First-principles data

rVV10 predicts that monoclinic SbScSe2Te in Cm has a hole mass (harmonic mean over directions) of 0.333 m_e, a shear modulus (Hill average) of 19.71 GPa, a Young's modulus (Hill average) of 49.45 GPa and a Poisson's ratio (Hill average) of 0.255.